First-principles data

formula & symmetry & system & method & cell volume per atom [A^3/atom] \\
\hline
HfMoP2 & P-3m1, trigonal & uniaxial strain ∥ [11-20]: +1.2% & PET-OMat-S (machine-learned potential) & 16.2 \\
Ni2Pt2SiGe3 & Pm, monoclinic & - & PET-OMat-S (machine-learned potential) & 15.0 \\
SrLi4Se2Br2 & P4/mmm, tetragonal & uniaxial strain ∥ [110]: -0.75% & PET-OMAD-S (machine-learned potential) & 24.9 \\
GaInRb2Se4 & I-42m, tetragonal & - & DFT-LDA & 27.0 \\